Calculated properties

We ran r2SCAN meta-GGA on an In atom (with a share of the trapped electrons; neighbours O at 2.13, 2.20, 2.24, 2.25 and 2.36 Å; nearest metal Ga at 2.97 Å; 2.1 Å from the defect) at an O vacancy with one H 2.4 Å away (charge -1; as H on metal; the missing O was bonded to 3 In and 1 Ga; the metals nearest to the vacant site are Ga at 1.4 Å, In at 1.9 Å, In at 2.1 Å, In at 2.5 Å and Ga at 3.4 Å) in non-crystalline InGaZnO4 (remark: a learned potential made the glass; it may ionize in a larger cell; metals trap two of the electrons, and in HSE06 such forms are almost never as stable as charge +1) and found that its number of s electrons gained within the atom's sphere on introducing the defect is 0.06.
We ran DFT (PBEsol) on layered hexagonal (held flat) ZnS with Ca on 25% of the cation sites (stress-free, one quasi-random Zn36Ca12S48 cell) (remark: not checked against measurements) and found that its E − E_wz is 191.1 meV per formula unit.
We ran r2SCAN meta-GGA on an O atom (bonded to 1 In, 2 Ga and 1 Zn; 3.43 Å from the defect) at interstitial H (charge +1; as a hydroxyl; nearest metals Zn at 2.5 Å, Ga at 2.6 Å, In at 2.6 Å, In at 2.7 Å and In at 2.7 Å) in amorphous In-Ga-Zn-O (In:Ga:Zn = 2:3:1) (remark: such values missed their lab check; a learned potential made the glass) and found that its nuclear quadrupole coupling constant C_Q of ¹⁷O is 2.65 MHz and its quadrupolar asymmetry parameter η_Q is 0.54.
When a substitutional Pd impurity at the Mg site in B1 MgO (charge +1, spin 1/2, about D4h symmetry, nucleus: Pd with 6 O at 2.05 to 2.21 Å, part of the defect and with the most spin) is calculated with PBEsol on HSE06 geometries (remark: transition-metal guests' couplings missed their lab check; the orbital term is left out, and may be large), the anisotropic hyperfine parameter b for ¹⁰⁵Pd (A∥ = a + 2b) is -34.6 MHz.
We ran r2SCAN+rVV10 on a single Ga adatom on bare TiN(100) (remark: this method missed its lab check on metal adatoms; the program warned about an electronic state) and found that its adsorption energy relative to the free atom (negative = bound) is -2.348 eV.
When the gas-phase dissociation Si(GeH3)(NMe2)3 → Si(NMe2)3 + GeH3 is calculated with PBE0-D3(BJ)//ωB97X-D3(BJ) (remark: not checked against measurements), the bond dissociation energy (BDE) at 0 K is 3.13 eV.
We ran rev-vdW-DF2 on an ordered monolayer of the phosphonic acid C4H11O3P (R-PO(OH)2 → RPO3H* + H*, R = butyl, H* on a surface anion) on bare rutile GeO2(110) (2.8 molecules per nm², 1 per cell) (remark: sensitive to the slab's thickness) and found that its total number of gauche linkages in the tails is 0 per cell, its mean count of surface attachment bonds is 2 per molecule and its average O–Ge bond length (molecule–surface) is 1.98 Å.
We ran r2SCAN on r2SCAN+rVV10 geometries on a surface Hf atom (bonded to 6 O, and to S of the adsorbate; 1.1 Å below the adsorbate-free surface's top heavy atom) beside intact adsorbed EtSH on hydroxylated monoclinic HfO2(001), with 7.6 bridging OH per nm² (coverage 0.95 per nm²) and found that its Q_Bader of Hf (ground state) is 2.60 e and its QTAIM charge of Hf in the presence of the core hole, including the hole's charge is 2.73 e.
When an isolated [0001] nanowire with a diameter of 0.87 nm, made of hexagonal TaSi2 (P6222) (27 atoms per repeat, as Ta9Si18) is calculated with r2SCAN meta-GGA (remark: not checked against measurements; partly reconstructed from the ideal cut; magnetic here, unlike the bulk, perhaps spuriously), the excess energy with respect to bulk at 0 K is 0.944 eV per atom and the excess energy normalized by the nominal surface area at 0 K is 2.28 J m-2.
We ran HSE06 hybrid DFT on a C atom (bonded to 1 H at 1.09 Å and 3 Si at 1.86 to 1.87 Å; bonded to the added H; 3.9 Å into the 4H-SiC from the interface at the Si face (0001) of 4H-SiC) at a Si vacancy with added 3 H (charge -1; 3.4 Å into the 4H-SiC from the interface at the Si face (0001) of 4H-SiC) in a stack of SiO2 on the polar faces of 4H-SiC (remark: one small model of the interface) and found that its IAO-derived net atomic charge q(C) in the ground state is -0.99 e.
We ran PBEsol ΔSCF on r2SCAN geometries on a pair made of a substitutional W impurity at the Hf site and a substitutional Sc impurity at the Hf site in ordered Hf0.5Zr0.5O2 (Pc) (polar orthorhombic phase, Hf and Zr in alternate (001) planes, charge +1, atom: O with 1 W at 1.81 Å, 1 Zr at 2.36 Å and 1 Sc at 2.38 Å, 1.8 Å from the defect) (remark: such values missed their lab check) and found that its ΔE_B(O 1s) relative to the same site in the perfect lattice is 1.03 eV and its O 1s XPS chemical shift vs. the mean of all oxygen sites in the defect-free crystal is 0.80 eV.
We ran a mean-field microkinetic model on optB88-vdW//rev-vdW-DF2 (worse than guessing on published processes) on thermal ALD of Cu on Cu(111) using sequential pulses of Cu(acac)2, NH3 and H2 (doses: 10 Pa for 2 s then 100 Pa for 10 s then 100 Pa for 10 s, with 5 s purges, acac: acetylacetonate) (remark: this model missed its lab check; the precursor already loosens a ligand as it lands; the model has no sink for the precursor's carbon, so any that stays limits growth; self-limited growth) and found that its net Cu gain per ALD cycle at a substrate temperature of 300 °C is 5.5 atoms/nm² and its net Cu gain per ALD cycle at a substrate temperature of 400 °C is 5.7 atoms/nm².
When the gas-phase ligand exchange MoCp2Cl2 + SiH3N(CH3)2 → Mo(N(CH3)2)Cp2Cl + SiH3Cl is calculated with ωB97M-V//ωB97X-D3(BJ), the Eckart κ(T) for the highest transition state at T = 100 °C is 1, the Eckart κ(T) for the highest transition state at T = 200 °C is 1, the Eckart κ(T) for the highest transition state at T = 300 °C is 1 and the Eckart κ(T) for the highest transition state at T = 400 °C is 1.
When a surface Ga atom (bonded to 3 O, and to O of the adsorbate; 0.1 Å below the adsorbate-free surface's top heavy atom) beside intact adsorbed EtOH on bare β-Ga2O3(010) (coverage 0.73 per nm²) is calculated with PBEsol ΔSCF on r2SCAN+rVV10 geometries (remark: its lab check passed, but had no case like this; the surface is metastable, as it has a lower form), the binding energy offset of the gallium 2p3/2 photoemission peak from the substrate's own peak is -0.10 eV.
When a pair made of a substitutional N impurity at the Se site and a substitutional Cl impurity at the Se site in zinc blende ZnSe (in its lowest form at each charge) is calculated with HSE06 hybrid DFT (remark: not checked against measurements), the lowest principal value of the force dipole tensor at defect charge q = 0 (positive when it dilates the crystal) is -10.7 eV, the middle principal value of the elastic dipole tensor P_ij at q = 0 (positive = expands the crystal) is -10.6 eV and the largest principal value of the elastic dipole tensor in charge state 0 (positive for lattice expansion) is -7.0 eV.
When wurtzite ZnO with Mn on 16.7% of the cation sites (stress-free, one quasi-random Zn40Mn8O48 cell, uniform polarization reversal through the layered hexagonal structure) is calculated with HSE06 on r2SCAN+rVV10 geometries (remark: not checked against measurements; a structure has almost no gap, so the k-mesh may be too coarse; an electronic state is unsure; sensitive to the k-mesh or electronic state), the switching barrier E_b is 112.7 meV per formula unit.
We ran ωB97M-V//ωB97X-D3(BJ) on the gas-phase dissociation BH(tBu)2⁻ → BH(tBu)⁻ + tBu (remark: not checked against measurements; a ground state's spin is unsure; more diffuse functions might bind the anion more; the ion is at best metastable) and found that its energy of dissociation at 0 K is 3.41 eV.
We ran G0W0@ωB97X-D3(BJ)//ωB97X-D3(BJ) on gaseous InH2(NEtMe) (name: (ethylmethylamido)dihydridoindium) (remark: not checked against measurements) and found that its ionization energy of occupied level 14, counted from the highest, degenerate levels grouped is 23.8 eV, its ionization energy of occupied level 15, counted from the highest, degenerate levels grouped is 24.2 eV, its ionization energy of occupied level 16, counted from the highest, degenerate levels grouped is 24.3 eV and its ionization energy of occupied level 17, counted from the highest, degenerate levels grouped is 27.2 eV.
When gaseous Mo(CO)5(PH3) (name: pentacarbonyl(phosphine)molybdenum) is calculated with G0W0@ωB97X-D3(BJ)//ωB97X-D3(BJ) (remark: not checked against measurements), the ionization energy of occupied level 7, counted from the highest, degenerate levels grouped is 15.3 eV, the ionization energy of occupied level 8, counted from the highest, degenerate levels grouped is 15.7 eV, the ionization energy of occupied level 9, counted from the highest, degenerate levels grouped is 16.0 eV, the ionization energy of occupied level 10, counted from the highest, degenerate levels grouped is 18.5 eV, the ionization energy of occupied level 11, counted from the highest, degenerate levels grouped is 18.9 eV and the ionization energy of occupied level 12, counted from the highest, degenerate levels grouped is 21.8 eV.
We ran r2SCAN+rVV10 on the band of the Ti-O stretch of OH bonded to Ti (mixed with the bend of OH bonded to Ti; torsion of OH bonded to Ti; the higher in wavenumber of 2 such; 4 modes per cell) on hydroxylated TiO2 (anatase) (001), terminal OH density 4.7/nm² (1.3 nm² cell) (remark: not checked against measurements; the real surface's full reconstruction is left out) and found that its per-cell infrared absorption intensity for light polarized normal to the surface is 170 km/mol.
When an O atom (bonded to 4 In; 2.43 Å from the defect) at an O vacancy (charge +2; the missing O was bonded to 3 In; nearest metals In at 2.3 Å, In at 2.3 Å, In at 2.6 Å, In at 3.0 Å and In at 3.5 Å) in non-crystalline In2O3 is calculated with r2SCAN meta-GGA (remark: such values missed their lab check; a learned potential made the glass; includes a lasting rearrangement of the glass), the nuclear quadrupole coupling constant C_Q of ¹⁷O is -3.30 MHz and the quadrupolar asymmetry parameter η_Q is 0.41.
We ran PBE0-D3(BJ) on r2SCAN+rVV10 geometries on the reaction Si-O + HF → Si-F + H-O of one molecule with one Si-O bond in amorphous La2Si2O7 (at one 1.61 Å bond picked as typical, with the attacked Si bonded to 4 O, and the leaving O to 1 Si and 3 La at angles of 94°, 96° and 145° to the bond) (remark: barely checked against measurements; a learned potential made the glass; other bonds change too; probably about 0.2 eV too low, to judge by coupled cluster on molecules; the search is unsure in glasses with a metal; the attacked bond doesn't fully break) and found that its saddle-point energy (isolated molecule + pristine glass taken as zero) is 0.78 eV.
When a Ga atom (with a share of the trapped electrons; neighbours O at 1.87, 1.91 and 1.95 Å; nearest metal In at 2.63 Å; 1.64 Å from the defect) at an O vacancy with one H 4.0 Å away (charge -1; as H on metal; the missing O was bonded to 2 In and 2 Zn; the metals nearest to the vacant site are Ga at 1.6 Å, In at 1.6 Å, Zn at 2.1 Å, Ga at 3.2 Å and Zn at 3.4 Å) in amorphous In-Ga-Zn-O (In:Ga:Zn = 3:1:1) is calculated with HSE06 on r2SCAN geometries (remark: such values missed their lab check; a learned potential made the glass; it may ionize in a larger cell; metals trap two of the electrons, and in HSE06 such forms are almost never as stable as charge +1), the C_Q (e²qQ/h) of ⁷¹Ga is -19.6 MHz and the quadrupolar asymmetry parameter η_Q is 0.59.
When the Al(C2H5)3F* → Al(C2H5)3* + F* step on Al-terminated D0₂₃-ZrAl3(110) is calculated with RPBE//rev-vdW-DF2 (remark: this method puts whole depositions too far uphill), the reaction energy at infinite separation of the adsorbed species is 0.33 eV.